crystal  symmetry  system  method  remark  result
calcium digermanide (CaGe2)  #164  Y_{Ca} defect (7-fold site), substitution level 1/12  DFT (PBEsol)  -  density of states within about 0.4 eV of the Fermi level 0.280 states/eV per atom
zirconium(IV) selenide (ZrSe2)  #129  Sb_{Se} defect (8-fold site), substitution level 1/16  DFT (PBEsol)  doubtful: it relaxed to a cell whose proportions differ from the given one's by over 8%  density of states within about 0.4 eV of the Fermi level 0.574 states/eV per atom
Rh5PdSe8  #119  Se_{Rh}^{×} defect (4-fold site), supercell size: 28 atoms  DFT (PBEsol)  -  density of states within about 0.4 eV of the Fermi level 0.528 states/eV per atom
IrPtGe  F-43m  Cu substituting for Pt, 1 in 8  vdW-DF-cx  -  density of states within about 0.4 eV of the Fermi level 0.331 states/eV per atom
TiNi2Al  #194  Ni_{Ti}^{×} defect, supercell size: 32 atoms  AM05  -  density of states within about 0.4 eV of the Fermi level 0.711 states/eV per atom
A15 V3Sb  Pm-3n  Ge substituting for Sb, 1 in 8  DFT (r2SCAN)  -  density of states within about 0.4 eV of the Fermi level 0.811 states/eV per atom
MnTe4  #124  -  rev-vdW-DF2  not the ground state  density of states within about 0.4 eV of the Fermi level 0.646 states/eV per atom; spin polarisation near the Fermi level 41.86 %; largest spin moment on one atom 3.092 μB
Li4Ag3  #139  -  AM05  -  density of states within about 0.4 eV of the Fermi level 0.315 states/eV per atom
Hf5Te4  #87  La_{Hf} defect (13-fold site), La doping level: 20%  DFT (PBEsol)  -  density of states within about 0.4 eV of the Fermi level 0.753 states/eV per atom
La2PtCu3Al4  #115  Tl_{Al} defect (site 2 of 3), substitution level 1/16  r²SCAN+SOC  -  density of states within about 0.4 eV of the Fermi level 0.590 states/eV per atom
LaPdP  #194  Pt_{Pd} defect, substitution level 1/8  r²SCAN+SOC  doubtful  density of states within about 0.4 eV of the Fermi level 0.301 states/eV per atom
Pd5HgSe  #123  Cl_{Se} defect, substitution level 1/4  HSEsol  -  density of states within about 0.4 eV of the Fermi level 0.266 states/eV per atom
YPt2Al3  #191  Ni_{Al} defect, substitution level 1/18  hybrid DFT (HSE06)  -  density of states within about 0.4 eV of the Fermi level 0.333 states/eV per atom
TiNi2  #194  Co_{Ni} defect (site 1 of 2), substitution level 1/24  hybrid DFT (HSE06)  -  density of states within about 0.4 eV of the Fermi level 0.772 states/eV per atom
ordered Hf0.5Zr0.5Ga3  #123  Hf_{Ga}^{×} defect (next to 8 Ga and 4 Zr), supercell size: 32 atoms  r²SCAN+SOC  -  density of states within about 0.4 eV of the Fermi level 0.355 states/eV per atom
TaW2Mo3  #123  -  r²SCAN+D3(BJ)-ATM  -  density of states within about 0.4 eV of the Fermi level 0.462 states/eV per atom
Mg11InY16Ga4  I4/mmm  -  DFT (r2SCAN)  -  density of states within about 0.4 eV of the Fermi level 0.777 states/eV per atom
LuPdSn  P31m  neutral Sn vacancy, 27-atom cell  DFT (PBEsol)  -  density of states within about 0.4 eV of the Fermi level 0.429 states/eV per atom
Ti2IrRhNi2Al2  #115  -  DFT (r2SCAN)  -  density of states within about 0.4 eV of the Fermi level 0.758 states/eV per atom
CaCd3O4  P4/mmm  neutral Cd vacancy (site 2 of 2), 32-atom cell  DFT (r2SCAN)  -  density of states within about 0.4 eV of the Fermi level 0.442 states/eV per atom
Sr2Cu4ZnSi3  #21  -  hybrid DFT (HSE06)  -  density of states within about 0.4 eV of the Fermi level 0.315 states/eV per atom
Zr6CuBi2  #189  Pb_{Bi} defect, Pb doping level: 25%  MS2  -  density of states within about 0.4 eV of the Fermi level 0.878 states/eV per atom
Cr23C6  #225  -  TPSS  -  density of states within about 0.4 eV of the Fermi level 0.842 states/eV per atom
C16 Al2Cu  -  Na_{Al} defect, Na doping level: 6.25%  HSE12  -  density of states within about 0.4 eV of the Fermi level 0.277 states/eV per atom
Ag2Cu  #156  -  HISS  -  density of states within about 0.4 eV of the Fermi level 0.216 states/eV per atom
Ag2Cu3NiSn2  #6  -  hybrid DFT (HSE06)  -  density of states within about 0.4 eV of the Fermi level 0.278 states/eV per atom
Cu3BiS4  #121  Co_{Cu} defect (site 1 of 2), Co doping level: 16.7%  DFT (r2SCAN)  -  density of states within about 0.4 eV of the Fermi level 0.541 states/eV per atom
ordered Si3.5Ge1.5C2  #1  -  vdW-DF-cx  -  density of states within about 0.4 eV of the Fermi level 0.100 states/eV per atom
Ru6GeSi5  Pmmm  neutral Ru vacancy (14-fold site), 24-atom cell  DFT (LDA)  -  density of states within about 0.4 eV of the Fermi level 0.285 states/eV per atom
4H-barium ruthenium trioxide  #194  -  DFT (LDA)  -  density of states within about 0.4 eV of the Fermi level 0.621 states/eV per atom
NiSn  P63/mmc  -  DFT (r2SCAN)  -  density of states within about 0.4 eV of the Fermi level 0.454 states/eV per atom
Cu4Sn3Bi  Pmm2  Sb substituting for Sn (site 3 of 3), 16.7% Sb  DFT (PBEsol)  -  density of states within about 0.4 eV of the Fermi level 0.352 states/eV per atom